Calculated properties

We ran rVV10 on Mo1 Re1 S3 Se1 in Pm, No. 6 and found that its volume is 19.0 Å³/atom.
When MgCdHgTe3 in Imm2 is calculated with GGA-PBEsol, the volume is 34.1 Å³/atom.
When As1 I6 Sb1 in R3, No. 146 is calculated with PBE+D3(BJ), the volume is 38.2 Å³/atom.
When As1 In6 P3 Sb2 in Cm, No. 8 is calculated with SevenNet-0 (machine-learned potential), the volume is 30.2 Å³/atom.